Calculated properties

MACE-MPA-0 (machine-learned potential) run on Ta4WC5 (C2/m, no. 12), (100) face, thickness t = 13.5 Å finished: surface energy = 2.85 J/m2
mBEEF run on CrB-type YGe (Cmcm, no. 63) finished: density of states within about 0.2 eV of the Fermi level = 0.471 states/eV per atom, mean Fermi velocity = 4.985 10⁵ m/s